Calculated properties

r2SCAN run on Zn₃Mo₂N₄ (P3m1, #156) finished: formation energy = -0.4 eV/atom
r2SCAN run on Pt3RhO5 (P42/mmc) finished: volume = 12 Å³/atom
r2SCAN+rVV10 run on InAlSe₂S (Cc, #9) finished: density = 4.36 g/cm³, energy above competing phases = 16 meV/atom, cohesive energy = 3.88 eV/atom
r2SCAN+U run on FeO (P4₂/mmc, #131) finished: largest altermagnetic splitting = 1.97 eV, mean altermagnetic splitting = 0.614 eV, lead of the best altermagnetic order over the best other = 3.3 meV per magnetic atom
r2SCAN+DMFT at 600 K with J = 1.1 eV, paramagnetic run on CoTa₂O₇ (I4̄m2, #119), j: 1.1, double counting: following, bands: r2scan, kelvin: 600 finished: paramagnet's gap by DMFT = 0.0 eV, paramagnet's largest lasting local moment along one axis by DMFT = 0.98 μB, largest instantaneous local moment along one axis by DMFT = 1.62 μB
r2SCAN+U run on Ba₄Mo₂ReO₁₂ (R3̄m, #166) finished: twist of the spin spiral = 209 ° per nm, period of the spin spiral = 17 Å, angle from collinear of the spiral's nearest spins that turn = 60 °
r2SCAN run on Li₂Cu₂O₃ (Pnnm, #58) finished: formation energy = -1.3 eV/atom
r2SCAN run on MnPt4Ag (P4/mmm), (113) surface finished: work function = 5.1 eV
r2SCAN run on NaFeMoO₅ (C2/c, #15) finished: largest atomic moment = 3.62 μB, magnetisation = 0.00 T, lead of parallel spins over the best other order = -254 meV per magnetic atom
r2SCAN run on BaCuTeF (P4/nmm), (102) surface finished: surface energy = 0.4 J/m2
r2SCAN run on ZrSi₄ (Cmcm, #63) finished: density = 3.69 g/cm³, energy above competing phases = 175 meV/atom, states at Fermi level = 0.22 per eV per atom
r2SCAN run on Ti₈Si (Cmmm, #65) finished: density = 4.48 g/cm³, energy above competing phases = 36 meV/atom, cohesive energy = 4.88 eV/atom, states at Fermi level = 0.51 per eV per atom
r2SCAN run on VRhGa₂ (P4/mmm, #123) finished: largest atomic moment = 2.02 μB, magnetisation = 0.00 T, size of the spin polarisation at Fermi level = 0.00 %
r2SCAN run on HgIn2GeAs4 (Pmn21) finished: shear modulus = 29 GPa, Young's modulus = 75 GPa
r2SCAN run on SrZn₂MoN₄ (P2₁2₁2₁, #19) finished: volume = 14 Å³/atom
r2SCAN+U run on CuO (P3₁21, #152) finished: bulk modulus = 156 GPa
r2SCAN+D4 run on HgSe (P3̄m1, #164) finished: density = 8.23 g/cm³, energy above competing phases = 115 meV/atom, states at Fermi level = 0.03 per eV per atom [experimental value: HgSe (sphalerite, F-43m): density 8.239 g/cm³ (298 K, X-ray density)]
r2SCAN run on LaNbO₃ (Pnma, #62) finished: theoretical least direct gap = 0.54 eV, theoretical band gap with spin-orbit coupling = 0.25 eV
r2SCAN run on ZrNb₃Fe₆Ga₂ (P3m1, #156) finished: density = 8.23 g/cm³, energy above competing phases = 26 meV/atom, cohesive energy = 5.11 eV/atom, states at Fermi level = 0.81 per eV per atom
r2SCAN run on HfMnGe (Pnma, #62) finished: shear modulus = 88 GPa, Young's modulus = 216 GPa
PBEsol run on TiNbAsSe (Pmc21), (110) surface finished: surface energy = 1.3 J/m2
r2SCAN run on ZrP₂S₆ (P4₂/m, #84) finished: density = 2.60 g/cm³, energy above competing phases = -15 meV/atom, cohesive energy = 4.15 eV/atom
r2SCAN run on Mg₃Mn₂H₁₆ (P4̄, #81) finished: magnetic moment = 0.0 μB/atom
r2SCAN+U run on Ti2GeO5 (P21/c) finished: volume = 12 Å³/atom
derived from the RPA on formation and cohesion (on r2SCAN's orbitals) run on Pd7In5 (P2/m) finished: formation energy of a compound per In atom by the RPA = -1.43 eV
r2SCAN run on CaCSbF (C2/m) finished: formation energy = -1.5 eV/atom
r2SCAN+U run on Ni₂WO₅ (P1̄, #2) finished: density = 7.35 g/cm³, energy above competing phases = 28 meV/atom
r2SCAN+rVV10 run on Y₂Cr₂S₅ (Pca2₁, #29) finished: formation energy = -1.7 eV/atom
r2SCAN run on Fe₅CoGaGe (P4/mmm, #123) finished: self-consistent anisotropy field in r2SCAN = -0.2 T, self-consistent magnetic hardness κ in r2SCAN = 0.00, self-consistent bound on the energy product in r2SCAN = 0 kJ/m³, magnetisation μ0M in r2SCAN = 1.77 T
r2SCAN run on Y5C3P (Cmcm) finished: volume = 19 Å³/atom
r2SCAN run on LiMnP (P4/nmm) finished: volume = 16 Å³/atom
r2SCAN+rVV10 run on BiFeInTe4 (P21/c) finished: density = 6.12 g/cm³, energy above competing phases = 89 meV/atom, cohesive energy = 3.06 eV/atom